Computed values

At the rev-vdW-DF2//r²SCAN+rVV10 level, the etch step *InF2 + HF(g) → *InF2-F + H (on 1 O), where F is shared with In and In (HF splitting its H-F bond; once the site has reacted with 2 HF) on bare bixbyite In2O3(111) (1.78 nm² cell) (remark: not checked against measurements; an adsorbed atom ends beneath the surface; other bonds change too) shows a lowest-energy-product ΔE for the same dissociation, from separated reactants, bonding may differ from the equation of -0.48 eV. According to rev-vdW-DF2//r²SCAN+rVV10, the etch step *ZnCl + HCl(g) → *ZnCl-Cl + H (on 1 S) (HCl splitting its H-Cl bond; once the site has reacted with 1 HCl) on bare zinc-blende ZnS(110) (cell area 1.22 nm²) (remark: not checked against measurements; other bonds change too) has a relative energy of the most energetically favourable product found for the same dissociation (separated reactants taken as zero, bonding possibly unlike that in the equation) of -0.42 eV.